Crystal	System	Theory	Remark	Result
B absorbed interstitially just under the (111) surface of Pt	2.1 B atoms/nm², most stable site 2.15 to 4.3 Å deep	rev-vdW-DF2	-	frequency ν of the softest of the three localized B modes with the host held fixed 558 1/cm; second lowest of the three B normal-mode frequencies in a rigid host 560 1/cm; B vibrational frequency (highest of three modes, frozen lattice) 592 1/cm
ferroelectric orthorhombic hafnia	As at an interstitial site, with the pure elements as reservoirs	HSE06 hybrid DFT	a lower state may be missing; the guest may have taken a host atom's site; not checked against measurements	defect formation energy at the valence band maximum (q = -3) 19.63 eV
H-covered Si(001)-2×1	band of the wag of BH2 bonded to two Ge (one mode per cell) at the reacting site after the step BH3(g) + H* → BH2* + H2(g) (at a surface Ge atom next to Ge), 2.4 nm² cell	GGA-PBEsol	the product may have lower forms	harmonic frequency 734 1/cm
H3PO4-induced splitting of TaO(OH)2-OTaO(OH)2 (Ta2O5 model cluster) at its Ta–O bond under aqueous conditions	3 further explicit waters, etchant at 1 mol/L, a path on which the metal first binds the new group	B3LYP-D4/C-PCM	this method missed its lab check; the metal has fewer neighbors than in many solids, so may react far more easily than its film; the metal may hold too few waters; ωB97M-V's barriers on metals are below measured ones; forms with a further bridge, which can be much lower, were left out	ΔG(lower → upper point) at T = 25 °C using the barrier-determining pair from ωB97M-V 52.9 kJ mol⁻¹